We ran DFT (r2SCAN) on the (111) ZnSb2 surface (C2/c) and found that its surface energy σ is 0.42 J/m2.
When Al14Zn3Ta2Si (P4/mmm) is calculated with DFT (r2SCAN), the shear modulus of elasticity is 53 GPa and the Young's modulus is 137 GPa.